Formula & Symmetry & System & Method & Remark & Result \\
\hline
B2 VRu & - & $\mathrm{Zr_{V}}$ defect, 1 in 16 & mBEEF & doubtful: it includes the strain energy of another functional's geometry & substitution energy E$_{sub}$ -0.1 eV \\
(0001) ilmenite-type NaMnCl$_3$ surface & - & 12.3 Å film & LDA & - & net spin moment 1.0 μB/atom \\
(11$\bar{2}$0) RbSbTe$_2$ surface & R3m & 4.4 Å film & WC & - & ionization energy 3.9 eV \\
TiWGe$_4$ & F222 & - & r2SCAN & - & formation energy -0.1 eV per atom \\
ZnMnAsO & P4/nmm & - & MS-B86bl & - & largest single-site spin moment (m$_{max}$) 4.085 μB \\
CeAl$_2$Ge$_2$ & P$\bar{3}$m1 & neutral $\mathrm{V_{Ce}}$ defect, 30-atom cell, from the pure elements & PBEsol & doubtful & energy of formation 2.6 eV \\
TaCu$_5$ & - & film with its surfaces parallel to the (101) planes, about 10 Å thick ({301} on the underlying tetragonal axes), with Pt for the outermost Cu & HSE06 & - & theoretical energy gap 0.0 eV \\
Rb$_2$Ag$_2$SeTe & P$\bar{6}$m2 & $\mathrm{Cu_{Ag}}$ defect (next to 3 Te), 1 in 8 & HSE06 & - & theoretical largest energy gap near the Fermi level 0.810 eV; theoretical HOMO-LUMO gap 0.810 eV \\
GaAlS$_3$ & R32 & neutral $\mathrm{V_{Al}}$ defect, 70-atom cell, from the pure elements & HSE06 & doubtful: it includes the strain energy of another functional's geometry & energy of formation 7.3 eV \\
Co$_2$AlSi$_2$ & P$\bar{3}$m1 & $\mathrm{Zn_{Al}}$ defect, 1 in 9 & WC & - & density of electronic states g(E) within roughly 0.4 eV on either side of the Fermi level 0.366 states/eV per atom \\
(010) Rb$_2$HOBr surface & P2$_1$/m & 6.6 Å film & HSE06 & - & surface energy γ 0.2 J m⁻² \\
(100) Ta$_8$Sn surface & I4/mmm & 9.8 Å film & HSE06 & doubtful: it includes the strain energy of another functional's geometry & surface energy γ 3.2 J m⁻² \\
Sc$_4$InAlN$_6$ & P3m1 & $\mathrm{Hg_{In}}$ defect, 1 in 4 & PET-OMat-S (machine-learned potential) & - & substitution energy E$_{sub}$ 3.0 eV \\
(001) Au$_3$CuIn surface & P2$_1$/c & 4.2 Å film & r2SCAN & - & theoretical energy gap 0.0 eV \\
(010) Ce$_2$Ru$_2$Al surface & Cmce & 9.9 Å film & r2SCAN+SOC & - & electron work function 2.4 eV \\
(001) YSc$_2$Te$_4$ surface & C2/m & 6.4 Å film & HSE03 & - & electron work function 4.8 eV \\
Ni$_{12}$AlSi$_3$ & P4/mmm & $\mathrm{Pt_{Ni}}$ defect (site 3 of 5), 4.17% Pt & r2SCAN+rVV10 & - & density of electronic states g(E) within roughly 0.4 eV on either side of the Fermi level 0.717 states/eV per atom \\
CuIn$_5$S$_4$Se$_4$ & P$\bar{4}$2m & $\mathrm{Sb_{Se}}$ defect, 1 in 8 & r2SCAN & - & substitution energy E$_{sub}$ 1.8 eV \\
Pt4Zn3Ga & I4/mmm & (100) surface, 4.0 Å film & HISS & doubtful: it includes the strain energy of another functional's geometry & surface energy γ 1.7 J m⁻² \\
HfZr$_3$Bi$_4$ & Pmmn & $\mathrm{Sn_{Bi}}$ defect (site 1 of 3), 1 in 16 & PET-OMat-S (machine-learned potential) & - & substitution energy E$_{sub}$ 0.3 eV \\
LaPt2Ag3 & P6/mmm & neutral La vacancy, 36-atom cell & r2SCAN & - & density of electronic states g(E) within roughly 0.4 eV on either side of the Fermi level 0.323 states/eV per atom \\
In$_7$N$_3$P$_3$As & Cm & - & r2SCAN+SOC & - & density of electronic states g(E) within roughly 0.4 eV on either side of the Fermi level 0.035 states/eV per atom \\
CuIrS$_2$ & P2$_1$/m & - & r2SCAN & - & mean bond length at the Ir site for 6-fold coordination 2.379 Å \\
(100) MoAl surface & P4/nmm & 9.6 Å film & HSE06 & doubtful: it includes the strain energy of another functional's geometry & surface energy γ 2.8 J m⁻² \\